DFT results

clean (110)-oriented InAs surface, surface As atom (bonded to 3 In, and to Zn of the adsorbate; 0.3 Å below the adsorbate-free surface's top heavy atom) beside the adsorbed product of the step ZnEt2 → ZnEt* + Et*, adsorption density 0.64 nm⁻²
functional: r²SCAN ΔSCF on r²SCAN+rVV10 geometries
remark: its lab check passed, but had no case like this; its calibration, in a metal, may not carry over; the product may have lower forms
As 3d5/2 binding energy (referenced to the vacuum level of the adsorbate-free surface, calibrated to one measured line): 45.47 eV